Calculated properties

| compound | symmetry | case | theory | remark | electron affinity χ [eV] |
|---|---|---|---|---|---|
| Ca2CdO3 | Immm | (001) surface, 10.0 Å film | HSE | - | 1.52 |
| LiInSi2O6 | C2/c | (001) surface, 10.1 Å film | GGA-PBEsol | - | 4.39 |
| orthorhombic calcium zirconate | Pnma | (001) surface, 11.1 Å slab | r2SCAN+rVV10 | - | 1.76 |
| Hf2ZrS4Se2 | - | substitutional vanadium on the Zr site in a sheet, substituted fraction x = 1/4 | r2SCAN+rVV10 | - | 6.03 |
| orthorhombic BaMgF4 (barium magnesium fluoride) | Cmcm | (010) surface, 14.4 Å slab | HISS+SOC | - | 0.85 |
| orthorhombic Bi2Se2Te | Immm | (010) surface, 8.7 Å slab | GGA-PBEsol | - | 4.96 |
| Nb3SBr7 | P3m1 | sheet, 1 layer | HSE06+D3(BJ) | doubtful | 4.87 |
| orthorhombic ZrTi2GeO8 | Cmm2 | (010) surface, 9.9 Å slab | HSE | - | 5.37 |